Computed values

| Formula | Space group | Method | Result |
|---|---|---|---|
| SrPdInGa | R3m | r²SCAN | absorptive part of the interband relative permittivity at 3 eV 5.5; absorptive part of the interband relative permittivity at 5 eV 4.7 |
| Ti4TaAl3 | P4/mmm | r²SCAN | absorptive part of the interband relative permittivity at 3 eV 15; absorptive part of the interband relative permittivity at 5 eV 7.6 |
| MgAu2In2 | Pmmn | r²SCAN | absorptive part of the interband relative permittivity at 0.5 eV 49; absorptive part of the interband relative permittivity at 0.75 eV 37; absorptive part of the interband relative permittivity at 1 eV 30; absorptive part of the interband relative permittivity at 1.25 eV 26; absorptive part of the interband relative permittivity at 1.5 eV 23; absorptive part of the interband relative permittivity at 2 eV 17 |
| Ti2CTe | R3m | r²SCAN | absorptive part of the interband relative permittivity at 0.5 eV 54; absorptive part of the interband relative permittivity at 0.75 eV 45; absorptive part of the interband relative permittivity at 1 eV 33; absorptive part of the interband relative permittivity at 1.25 eV 24; absorptive part of the interband relative permittivity at 1.5 eV 23; absorptive part of the interband relative permittivity at 2 eV 16 |
| Mg3Zn13 | Amm2 | r²SCAN | absorptive part of the interband relative permittivity at 3 eV 6.9; absorptive part of the interband relative permittivity at 5 eV 1.4 |
| Hf2AsTe2 | R-3m | r2SCAN+rVV10 | absorptive part of the interband relative permittivity at 0.5 eV 15; absorptive part of the interband relative permittivity at 0.75 eV 12; absorptive part of the interband relative permittivity at 1 eV 8.1; absorptive part of the interband relative permittivity at 1.25 eV 4.2; absorptive part of the interband relative permittivity at 1.5 eV 3.7; absorptive part of the interband relative permittivity at 2 eV 11 |
| YRuIn3 | Pm-3m | r²SCAN | absorptive part of the interband relative permittivity at 0.5 eV 34; absorptive part of the interband relative permittivity at 0.75 eV 24; absorptive part of the interband relative permittivity at 1 eV 18; absorptive part of the interband relative permittivity at 1.25 eV 25; absorptive part of the interband relative permittivity at 1.5 eV 30; absorptive part of the interband relative permittivity at 2 eV 23 |
| Ru4Rh4Pt | I4/mmm | r²SCAN | absorptive part of the interband relative permittivity at 0.5 eV 320; absorptive part of the interband relative permittivity at 0.75 eV 176; absorptive part of the interband relative permittivity at 1 eV 109; absorptive part of the interband relative permittivity at 1.25 eV 73; absorptive part of the interband relative permittivity at 1.5 eV 58; absorptive part of the interband relative permittivity at 2 eV 38 |